Calculated properties

We ran TASK on a near-interface V_C at SiO₂/4H-SiC(11̄00) (3.8 Å into the 4H-SiC from interface 2, at a site bonded to 4 Si) (remark: one site in one model; the same calculation in HSE06 missed its lab check) and found that its ε(+2/+1) − E_VBM, 4H-SiC is 1.14 eV, its ε(+1/0) − E_VBM, 4H-SiC is 1.26 eV, its ε(0/-1) − E_VBM, 4H-SiC is 2.55 eV and its ε(-1/-2) − E_VBM, 4H-SiC is 2.31 eV.

We ran r²SCAN on a C vacancy near the interface of Al2O3 on 4H-SiC(0001) (1.4 Å into the 4H-SiC from interface 1, the Si face, (0001), of 4H-SiC against Al2O3, at a site bonded to 4 Si) (remark: one site in one model; one charge is only metastable; the defect moves or rebonds away from this site; not converged with the cell's size; the same calculation in HSE06 missed its lab check) and found that its ε(+4/+3) − E_VBM, 4H-SiC is -0.19 eV, its ε(+4/+2) − E_VBM, 4H-SiC is -0.19 eV and its ε(+3/+2) − E_VBM, 4H-SiC is -0.18 eV.